First-principles data

formula; space group; case; functional; remark; result
unsupported 6-cation-layer Hf0.5Zr0.5O2 (100) slab cleaved from the antipolar Pbca phase; -; hkl for a 10.0 × 5.2 × 5.1 Å cell, Hf/Zr planes alternating, +1 O (peroxide) per face per 27 Å²; r2SCAN+rVV10; not checked against measurements; "magnitude of the in-plane cation–anion polar displacement at the film center 0.068 Å; out-of-plane cation–anion polar displacement magnitude δ⊥ at the film center 0.000 Å"
zinc-blende CdTe; -; Na–vacancy complex (Na_Cd–V_Te), charge state -1; r²SCAN; such values missed their lab check, which had only other elements; "Cd 3d binding-energy shift from the defect-free crystal in the initial-state approximation (average of 2 atoms 2.7 Å from the defect center) -0.31 eV; initial-state Te 3d BE shift vs. pristine bulk (one atom at 3.7 Å from the defect center, lower-valued of 2 distinct environments there) -0.71 eV; Te 3d BE(defective) − BE(pristine), initial state only, 2-atom mean for the higher-valued of 2 kinds of site at 3.7 Å from the defect centre -0.64 eV; defect-induced change in the 3d binding energy of one cadmium atom 4.0 Å from the center of the defect (initial-state model, relative to the perfect crystal) 0.25 eV; Te 3d binding-energy shift from the defect-free crystal in the initial-state approximation (average of 2 atoms 4.4 Å from the defect center) -0.26 eV; Te 3d binding-energy shift from the defect-free crystal in the initial-state approximation (average of 2 atoms 4.6 Å from the defect center) -0.39 eV"
hexagonal GaN; -; Mn–vacancy complex (Mn_Ga–V_N), charge +2, spin 3/2, about Cs symmetry, nucleus: Ga with 3 N at 1.89 to 1.90 Å, 3.48 Å from the atom with the most spin, mean of 2 alike; r2SCAN on HSE06 geometries; "may be spin-contaminated; the isotropic part lacks core polarization; in a test radical the isotropic part was over 25% off the all-electron value"; "gallium-69 contact hyperfine constant -27.5 MHz; axial hyperfine coupling constant b of ⁶⁹Ga (with A∥ = a + 2b) -8.09 MHz"
the reaction BH* → B* + H* on Pt(111); -; -; optB88-vdW//rev-vdW-DF2; not checked against measurements; reaction energy for separately adsorbed reactants and products 0.41 eV
gaseous Ru(CO)2(PF3); -; name: dicarbonyl(trifluorophosphine)ruthenium; G0W0@ωB97X-D3(BJ)//ωB97X-D3(BJ); not checked against measurements; "negative of the energy of occupied level 1 relative to vacuum, counted from the highest, degenerate levels grouped 7.9 eV; negative of the energy of occupied level 2 relative to vacuum, counted from the highest, degenerate levels grouped 8.5 eV; negative of the energy of occupied level 3 relative to vacuum, counted from the highest, degenerate levels grouped 9.1 eV; negative of the energy of occupied level 4 relative to vacuum, counted from the highest, degenerate levels grouped 10.2 eV; negative of the energy of occupied level 5 relative to vacuum, counted from the highest, degenerate levels grouped 13.4 eV; negative of the energy of occupied level 6 relative to vacuum, counted from the highest, degenerate levels grouped 14.5 eV"
AlF3 in the amorphous phase; -; ligand transfer F* + TiCl4 → Cl* + TiFCl3, which hands Cl to a top Al atom (originally bonded to 5 F), in-plane supercell area: 1.39 nm2; RPBE//r2SCAN+rVV10; "r2SCAN+rVV10 missed its lab check on barriers; a lower path may exist; one site of one small amorphous model; the barrier may be largely the molecule's release from another site"; "activation energy from the adsorbed state 0.53 eV; transition-state energy relative to the separated reactants 0.62 eV; barrier for the reverse step, starting from the adsorbed products 0.14 eV; effective barrier including desorption, defined as the largest rise from any state to a later state 0.62 eV"
non-crystalline InGaZnO4; -; "Zn atom (bonded to 4 O; 3.63 Å from the defect) at an O vacancy with one H 4.0 Å away (charge -1; as H on metal; the missing O was bonded to 1 In, 1 Ga and 1 Zn; the metals nearest to the vacant site are Ga at 1.4 Å, In at 1.7 Å, Zn at 2.2 Å, Zn at 3.3 Å and In at 3.5 Å)"; r²SCAN; "not checked against measurements; a learned potential made the glass; metals trap two of the electrons, and in HSE06 such forms are almost never as stable as charge +1; without the cell's charged background, about 0.2 eV higher per unit of positive charge; with the core hole its sign may differ"; "Zn 1s binding energy shift in the initial-state approximation, relative to the Zn mean in the pristine film -0.24 eV; initial-state chemical shift of the Zn 1s XPS binding energy from the same atom's defect-free value 0.09 eV"
COOH on the (111) surface of rhodium precovered with 9.9 fluorine atoms per nm²; -; periodic surface cell of 1.01 square nanometres; r2SCAN+rVV10//rev-vdW-DF2; "the same calculation in rev-vdW-DF2 missed its lab check on clean surfaces; the slab's lower magnetic state isn't used"; "ΔEf (vs. H2O(g), CH4(g), H2(g)) 1.23 eV; change in adsorption energy relative to the clean surface (positive = weaker binding) 0.02 eV"
Ti(N(CH3)2)4* -> Ti(N(CH3)2)3* + N(CH3)2* on Si-terminated C54-TiSi2(111) with 5.5×10¹⁴ I cm⁻² preadsorbed; -; periodic surface cell of 1.82 square nanometres; rev-vdW-DF2; "this method missed its lab check on clean surfaces' barriers; the barrier may be too high, as the path starts above the reactants' lowest state; the layer rearranges into a higher form than its reference, and a lower one may exist"; activation barrier relative to the adsorbed reactant 0.40 eV
α-cristobalite SiO2(101) with 4.9 single silanols per nm²; -; "O atom (bonded to C and In; accepting 2 H bonds from O) of intact adsorbed InMe2(OiPr), coverage 0.61 per nm²"; PBEsol ΔSCF on r2SCAN+rVV10 geometries; "its lab check passed, but had no case like this; at best metastable, as a reacted form is lower"; "O 1s core ionization energy (relative to the vacuum level of the surface with no adsorbate, calibrated using one experimental peak) 536.73 eV; O 1s relative binding energy (substrate line set to zero) -1.21 eV"
amorphous gallium zinc oxide with an atomic Ga:Zn ratio of 2:1; -; O atom (bonded to 3 Ga at 1.86 to 1.89 Å), defect-free, melt-quenched sample 5; r2SCAN with semicore states; "such values missed their lab check; a learned potential made the glass"; nuclear quadrupole coupling constant C_Q of ¹⁷O 5.53 MHz
monoclinic HfO2; P21/c, no. 14; S–S complex (S_O–S_O), most stable configuration of each charge state; r²SCAN; not checked against measurements; "relaxation volume of the defect with charge 0 6.9 Å3; slope of the defect formation energy versus biaxial strain in the (001) plane (tensile positive) for charge state 0 -501 meV/%; dE_f/dε (uniaxial stress ∥ [100], tensile ε > 0, q = 0) -30 meV/%"
bcc W; -; Mn–vacancy complex (Mn_W–V_W), at the energy minimum of the migration path; PBEsol; this method missed its lab check; "lowest principal value of the force dipole tensor (positive when it dilates the crystal) -19.2 eV; second-largest principal component of the elastic dipole tensor (positive if the defect expands the lattice) -19.2 eV; highest principal component of the elastic dipole tensor, P_max (positive for expansion of the host) -18.0 eV"
silicon (100) surface in the 2×1 reconstruction with one hydrogen atom at each end of every dimer; -; etch step (*Si)2(*SiH)Si• + PF5(g) → (*Si)2(*SiH)SiF + PF4(g) (the dangling bond taking F from PF5), lateral cell size: 1.18 nm²; RPBE//r2SCAN+rVV10; "not checked against measurements; other bonds change too"; "energy of reaction for infinitely separated reactants and products -0.47 eV; energy of the adsorbed products relative to the separated reactants 0.03 eV; E_des of the gaseous product -0.49 eV"
cubic BAs; -; vacancy–H complex (V_As–H_i), charge +1, C3v symmetry, local vibrational mode: the highest of 3 found about its light atoms, mainly a stretch of B-H; RPBE at r2SCAN's lattice; -; harmonic vibrational frequency (64-site supercell, single k-point) 2424 1/cm
MgO; Fm-3m; Ga on Mg's site next to Ga on Mg's site, charge +1, spin 1/2, about C2v symmetry, nucleus: O with 2 Ga at 2.03 to 2.27 Å and 4 Mg at 2.05 to 2.21 Å, 2.27 Å from the atom with the most spin, mean of 2 alike; r2SCAN on HSE06 geometries; this charge is never the stable one; "¹⁷O quadrupole coupling constant -2.29 MHz; integrated spin magnetization in the atom's Voronoi volume 0.078 electrons"